First-principles data

| compound | case | method | remark | ΔEB(O 1s, initial state) with respect to the pristine-film O average [eV] | O 1s binding energy shift in the initial-state approximation, relative to the same atom without the defect [eV] |
|---|---|---|---|---|---|
| amorphous InGaZnO4 of low density (5.53 g/cm³) | O atom (bonded to 1 In, 1 Ga and 1 Zn; 3.14 Å from the defect) at an O vacancy holding one H (charge +1; as H on metal; the missing O was bonded to 2 In, 1 Ga and 1 Zn; nearest metals Ga at 1.7 Å, Zn at 2.0 Å, In at 2.6 Å, In at 2.9 Å and Ga at 3.2 Å) | r²SCAN | not checked against measurements; a learned potential made the glass; without the cell's charged background, about 0.2 eV higher per unit of positive charge; with the core hole its sign may differ | 0.30 | 0.05 |